DFT results

a-Zr2Al2O7, one Ne atom, solute at rest in its lowest-energy site in one amorphous cell, centred 2.55 Å from the nearest atom of the solute-free host, minimum solute–host separation r(Ne–O) = 2.61 Å
functional: r2SCAN+rVV10
remark: a learned potential made the glass
net charge on the Ne atom by Bader partitioning: -0.05 e
max. glass-atom displacement: 0.07 Å
ΔE_strain of the amorphous host: 0.04 eV

a-InGaZnO4, one Ne atom, solute at rest in its lowest-energy site in one amorphous cell, centred 2.09 Å from the nearest atom of the solute-free host, minimum solute–host separation r(Ne–O) = 2.42 Å
functional: r2SCAN+rVV10
remark: a learned potential made the glass
net charge on the Ne atom by Bader partitioning: -0.05 e
max. glass-atom displacement: 0.34 Å
ΔE_strain of the amorphous host: 0.20 eV